MoS₂ (monolayer), one impact of a neutral 25 eV H atom, incident along the normal, on a line that passes 1.44 Å from S at the top and 1.89 Å from S at the top, slab at 0 K / PBEsol molecular dynamics (remark: not checked against measurements; one trajectory, not a mean) / kinetic energy of the transmitted H: 25.01 eV / share of its energy that the transmitted H keeps: 100 %